First-principles data

Compound; Space group; Case; Theory; Result; measured
Cu5Ge; R32; under uniaxial strain of +0.75% in the [11-20] direction; r2SCAN; "density of states within about 0.2 eV of the Fermi energy 0.275 states/eV per atom; strain energy per atom 0.266 meV per atom; σ_uniaxial (tensile > 0) 0.908 GPa"; -
Li3N (trilithium nitride); Cmcm; -; mTASK; "onset energy of strong light absorption (abs. coeff. 10/μm) 3.832 eV; reflectance at 589 nm 11.15 %; n(589 nm) 2.003; extinction coefficient at 589 nm 0.000; n(193 nm) 2.276; extinction coefficient at 193 nm 1.045"; Li3N (P6/mmm): refractive index 2.12 (at 589 nm)